DFT results

La$_{6}$PdAu (#139); r2SCAN; La-5d N(E$_{F}$) per eV per La atom: 1.13; La-4f N(E$_{F}$) per eV per La atom: 0.13; Pd-4d N(E$_{F}$) per eV per Pd atom: 0.20; Au-5d N(E$_{F}$) per eV per Au atom: 0.097
NdCrAsO (P4/nmm); r2SCAN; Nd-5d N(E$_{F}$) per eV per Nd atom: 0.080; Cr-3d N(E$_{F}$) per eV per Cr atom: 1.10; As-4s N(E$_{F}$) per eV per As atom: 0.015; As-4p N(E$_{F}$) per eV per As atom: 0.50; O-2p N(E$_{F}$) per eV per O atom: 0.034
Zr$_{2}$NiIr$_{2}$CuAl$_{2}$ (#115); r2SCAN; Zr-4d N(E$_{F}$) per eV per Zr atom: 0.49; Ni-3d N(E$_{F}$) per eV per Ni atom: 0.17; Ir-5d N(E$_{F}$) per eV per Ir atom: 0.25; Cu-3d N(E$_{F}$) per eV per Cu atom: 0.22; Al-3p N(E$_{F}$) per eV per Al atom: 0.24
Ti$_{4}$VAu$_{3}$ (#123); r2SCAN; Ti-3d N(E$_{F}$) per eV per Ti atom: 1.15; V-3d N(E$_{F}$) per eV per V atom: 1.16; Au-5d N(E$_{F}$) per eV per Au atom: 0.13
TaMnRu$_{2}$ (#225); r2SCAN; Ta-5d N(E$_{F}$) per eV per Ta atom: 0.68; Mn-3d N(E$_{F}$) per eV per Mn atom: 0.41; Ru-4d N(E$_{F}$) per eV per Ru atom: 0.78
Co4Al (I4/m); r2SCAN; Co-3d N(E$_{F}$) per eV per Co atom: 0.65; Al-3p N(E$_{F}$) per eV per Al atom: 0.21
Ba$_{3}$Al$_{2}$Sn$_{3}$ (#63); r2SCAN; Ba-5d N(E$_{F}$) per eV per Ba atom: 0.30; Al-3p N(E$_{F}$) per eV per Al atom: 0.13; Sn-5s N(E$_{F}$) per eV per Sn atom: 0.020; Sn-5p N(E$_{F}$) per eV per Sn atom: 0.21
ScRuGe (#62); r2SCAN; Sc-3d N(E$_{F}$) per eV per Sc atom: 0.91; Ru-4d N(E$_{F}$) per eV per Ru atom: 0.95; Ge-4s N(E$_{F}$) per eV per Ge atom: 0.029; Ge-4p N(E$_{F}$) per eV per Ge atom: 0.53
Sr$_{3}$Cu$_{2}$Ga$_{9}$ (#71); r2SCAN; Sr-4d N(E$_{F}$) per eV per Sr atom: 0.31; Cu-3d N(E$_{F}$) per eV per Cu atom: 0.084; Ga-4s N(E$_{F}$) per eV per Ga atom: 0.058; Ga-4p N(E$_{F}$) per eV per Ga atom: 0.21
Sc$_{3}$Pt$_{2}$Si$_{4}$ (#12); r2SCAN; Sc-3d N(E$_{F}$) per eV per Sc atom: 0.64; Pt-5d N(E$_{F}$) per eV per Pt atom: 0.20; Si-3p N(E$_{F}$) per eV per Si atom: 0.18
Pd$_{2}$Pt$_{5}$B$_{2}$ (#2); r2SCAN; Pd-4d N(E$_{F}$) per eV per Pd atom: 0.50; Pt-5d N(E$_{F}$) per eV per Pt atom: 0.60; B-2p N(E$_{F}$) per eV per B atom: 0.13
LaRhGeN (#129); r2SCAN; La-5d N(E$_{F}$) per eV per La atom: 0.35; La-4f N(E$_{F}$) per eV per La atom: 0.077; Rh-4d N(E$_{F}$) per eV per Rh atom: 0.39; Ge-4s N(E$_{F}$) per eV per Ge atom: 0.059; Ge-4p N(E$_{F}$) per eV per Ge atom: 0.23; N-2p N(E$_{F}$) per eV per N atom: 0.15
CrRhTiO$_{6}$ (#102); r2SCAN+U; Cr-3d N(E$_{F}$) per eV per Cr atom: 0.28; Rh-4d N(E$_{F}$) per eV per Rh atom: 0.49; Ti-3d N(E$_{F}$) per eV per Ti atom: 0.086; O-2p N(E$_{F}$) per eV per O atom: 0.11
Hf$_{2}$FeAg (#123); r2SCAN; Hf-5d N(E$_{F}$) per eV per Hf atom: 0.81; Fe-3d N(E$_{F}$) per eV per Fe atom: 0.48; Ag-4d N(E$_{F}$) per eV per Ag atom: 0.089
YPt$_{2}$Ga (#194); r2SCAN; Y-4d N(E$_{F}$) per eV per Y atom: 0.57; Pt-5d N(E$_{F}$) per eV per Pt atom: 0.19; Ga-4s N(E$_{F}$) per eV per Ga atom: 0.045; Ga-4p N(E$_{F}$) per eV per Ga atom: 0.64
BiP (#12); r2SCAN+rVV10; Bi-6s N(E$_{F}$) per eV per Bi atom: 0.038; Bi-6p N(E$_{F}$) per eV per Bi atom: 0.38; P-3p N(E$_{F}$) per eV per P atom: 0.15
Rh$_{3}$Al$_{16}$ (#68); r2SCAN; Rh-4d N(E$_{F}$) per eV per Rh atom: 0.14; Al-3p N(E$_{F}$) per eV per Al atom: 0.15
LaFe$_{4}$B (#191); r2SCAN; La-5d N(E$_{F}$) per eV per La atom: 0.44; La-4f N(E$_{F}$) per eV per La atom: 0.071; Fe-3d N(E$_{F}$) per eV per Fe atom: 0.56; B-2p N(E$_{F}$) per eV per B atom: 0.29
LaRuZn$_{2}$ (#62); r2SCAN; La-5d N(E$_{F}$) per eV per La atom: 0.66; La-4f N(E$_{F}$) per eV per La atom: 0.10; Ru-4d N(E$_{F}$) per eV per Ru atom: 0.87; Zn-3d N(E$_{F}$) per eV per Zn atom: 0.019
L12 ZrAl$_{3}$; r2SCAN; Zr-4d N(E$_{F}$) per eV per Zr atom: 0.81; Al-3p N(E$_{F}$) per eV per Al atom: 0.19
Y$_{3}$CuAl$_{2}$ (#123); r2SCAN; Y-4d N(E$_{F}$) per eV per Y atom: 0.78; Cu-3d N(E$_{F}$) per eV per Cu atom: 0.18; Al-3p N(E$_{F}$) per eV per Al atom: 0.28
Mg$_{4}$AuBi (#123); r2SCAN; Au-5d N(E$_{F}$) per eV per Au atom: 0.020; Bi-6s N(E$_{F}$) per eV per Bi atom: 0.021; Bi-6p N(E$_{F}$) per eV per Bi atom: 0.41
V$_{3}$NiP$_{4}$ (#6); r2SCAN; V-3d N(E$_{F}$) per eV per V atom: 0.60; Ni-3d N(E$_{F}$) per eV per Ni atom: 0.41; P-3p N(E$_{F}$) per eV per P atom: 0.091
NbV2S (Cmcm); r2SCAN; Nb-4d N(E$_{F}$) per eV per Nb atom: 0.76; V-3d N(E$_{F}$) per eV per V atom: 1.24; S-3p N(E$_{F}$) per eV per S atom: 0.058